We ran PBEsol on Pb2Zn2S3Se (P3m1) and found that its conduction-band effective mass is 0.41 m_0.
We ran PBE on Sr2TiSnO6 (Fm-3m) (on the lattice of Ba2TiSnO6) and found that its conduction-band effective mass is 0.47 m_0.
We ran LDA on Na3RbF4 (Pm-3m) and found that its conduction-band effective mass is 0.54 m_0.
We ran LDA on α-SnSe (Pnma) and found that its conduction-band effective mass is 0.14 m_0.
We ran PBEsol+U on BaCaTi2O6 (P4mm) (on the lattice of BaSrTi2O6) (remark: doubtful) and found that its conduction-band effective mass is 0.75 m_0.
We ran GLLB-SC on Ge5STe4 (Cm) (+2.4% biaxial strain in the (001) plane) and found that its conduction-band effective mass is 0.25 m_0.
When Ag2GaAlO4 (C2/m) is calculated with RPBE (remark: doubtful: the gap is so narrow that the bands may be inverted), the conduction-band effective mass is 0.21 m_0.
When ScInAlGaO6 (R3) (-2.25% biaxial strain in the (0001) plane) is calculated with PBEsol, the conduction-band effective mass is 0.35 m_0.